DFT results

monoclinic InTaF8 (indium tantalum fluoride) (P2_1/c, monoclinic) | r2SCAN+rVV10 | formation energy: -3.21 eV/atom
orthorhombic MoFeSi (molybdenum iron silicide) (Pnma, orthorhombic) | r2SCAN meta-GGA | formation energy: -0.30 eV/atom